ωB97M-V//PBE0-D3(BJ) predicts that the gas-phase reaction AlHMe2 → AlMe2 + H (remark: not checked against measurements) has a bond strength as the dissociation enthalpy at T = 298 K of 362.8 kJ mol⁻¹, a G(products) − G(reactants) at 298 K and 1 bar of 330 kJ mol⁻¹, a G(products) − G(reactants) at 500 K and 1 bar of 307 kJ mol⁻¹ and a G(products) − G(reactants) at 700 K and 1 bar of 283 kJ mol⁻¹.
CCSD(T)//PBE0-D3(BJ) gives the gas-phase reaction Ge(iPr)Cl3 → GeCl3 + iPr a bond strength as the dissociation enthalpy at T = 298 K of 323.2 kJ mol⁻¹.
ωB97M(2)//PBE0-D3(BJ) gives the gas-phase reaction Ge(tfac)2 → Ge(tfac) + tfac (tfac: trifluoroacetylacetonato) (remark: not checked against measurements) a bond strength as the dissociation enthalpy at T = 298 K of 341.6 kJ mol⁻¹.
ωB97M-V//PBE0-D3(BJ) gives the gas-phase reaction SnH3(SiH3) → SnH3 + SiH3 a bond strength as the dissociation enthalpy at T = 298 K of 279.2 kJ mol⁻¹, a G(products) − G(reactants) at 298 K and 1 bar of 234 kJ mol⁻¹, a G(products) − G(reactants) at 500 K and 1 bar of 203 kJ mol⁻¹ and a G(products) − G(reactants) at 700 K and 1 bar of 173 kJ mol⁻¹.
ωB97M-V//PBE0-D3(BJ) gives the gas-phase reaction SiH2(NMe2)2 → SiH(NMe2)2 + H a bond strength as the dissociation enthalpy at T = 298 K of 390.1 kJ mol⁻¹, a G(products) − G(reactants) at 298 K and 1 bar of 353 kJ mol⁻¹, a G(products) − G(reactants) at 500 K and 1 bar of 327 kJ mol⁻¹ and a G(products) − G(reactants) at 700 K and 1 bar of 300 kJ mol⁻¹.
ωB97M-V//PBE0-D3(BJ) gives the gas-phase reaction GeH3(NiPr2) → GeH3 + NiPr2 (remark: not checked against measurements) a bond strength as the dissociation enthalpy at T = 298 K of 284.0 kJ mol⁻¹, a G(products) − G(reactants) at 298 K and 1 bar of 232 kJ mol⁻¹, a G(products) − G(reactants) at 500 K and 1 bar of 196 kJ mol⁻¹ and a G(products) − G(reactants) at 700 K and 1 bar of 161 kJ mol⁻¹.
PBE0-D3(BJ) predicts that the gas-phase reaction ReCp(CO)2(PMe3) → ReCp(CO)2 + PMe3 (remark: not checked against measurements) has a bond strength as the dissociation enthalpy at T = 298 K of 302.4 kJ mol⁻¹ and a ΔS_rxn at 298 K and 1 bar of 180 J/(mol K).
ωB97M-V//PBE0-D3(BJ) predicts that the gas-phase reaction TiH4 → TiH3 + H (remark: not checked against measurements) has a bond strength as the dissociation enthalpy at T = 298 K of 224.4 kJ mol⁻¹, a G(products) − G(reactants) at 298 K and 1 bar of 187 kJ mol⁻¹, a G(products) − G(reactants) at 500 K and 1 bar of 162 kJ mol⁻¹ and a G(products) − G(reactants) at 700 K and 1 bar of 136 kJ mol⁻¹.